Computed values

* CdGeIn2P4 [Pmn21, no. 31]: r2SCAN+rVV10 magnetic moment 0.00 μB per atom